Calculated properties

1. Mo3ReS8 [P-6m2]: DFT (r2SCAN) (remark: doubtful) largest spin moment on one atom 0.727 μB
2. LiNbO3-type manganese metastannate, -4.5% biaxial strain in the (0001) plane, other dimensions held: DFT (PBEsol) largest spin moment on one atom 4.227 μB, energy relative to the unstrained cell 73.00 meV/atom, mean in-plane stress, positive in tension -23.83 GPa
3. monoclinic TaVMoSi$_6$ [P2]: PET-OMat-S (machine-learned potential) volume 13.7 Å³/atom
4. trigonal In$_2$Ga$_2$SSe$_3$ [P3m1], -1% biaxial strain in the (0001) plane: DFT (LDA) calculated smallest direct gap 0.543 eV
5. monoclinic Rb$_2$Y$_2$S$_3$O [Pm]: DFT (r2SCAN) formation energy -2.32 eV/atom
6. tetragonal Mn$_2$Ni [P4/nmm]: DFT (PBEsol) density 9.003 g/cm³, mean distance to the nearest neighbour 2.426 Å, lattice constant a 2.435 Å, lattice constant c 10.49 Å, mean distance from the Mn site to its first shell of neighbours 2.529 Å
7. Ge3C [P3m1]: PET-OMAD-S (machine-learned potential) elastic constant C44 20.24 GPa
8. hexagonal MoVS$_4$ [P-6m2]: PBE+D3(BJ) density of states within about 0.2 eV of the Fermi level 0.317 states/eV per atom, spin polarisation near the Fermi level -35.64 %, largest spin moment on one atom 0.677 μB
9. tin monoxide (SnO), free-standing 2D crystal, +2% biaxial strain in its plane: DFT (PBE) electron affinity 2.46 eV
10. trigonal CoPd$_3$Cu$_2$Sn$_6$ [P-3m1], -3% uniaxial strain along [0001]: CHGNet 0.3.0 (machine-learned potential) volume 19.5 Å³/atom
11. TaNb2C3 [P-3m1]: DFT (PBE) (remark: doubtful: it includes the strain energy of another functional's geometry) formation energy -0.63 eV/atom
12. tetragonal Ag$_6$InSn [P4/mmm]: revPBE calculated band gap 0.00 eV
13. tetragonal Cs$_2$HgGeBr$_6$ [P4/mmm], -3% biaxial strain in the (001) plane, other dimensions held: DFT (PBEsol) calculated band gap 0.00 eV
14. ZrPtS4 [P2/m]: rev-vdW-DF2 electron effective mass 0.42 m_e
15. monoclinic bismuth disulfide (BiS$_2$) [C2/m], +2% biaxial strain in the (001) plane: PBE+D3(BJ) volume 23.8 Å³/atom
16. monoclinic CdSn$_2$Se$_2$Te [C2/c], C2 order with 56% unlike pairs: PET-OMat-S (machine-learned potential) volume 28.6 Å³/atom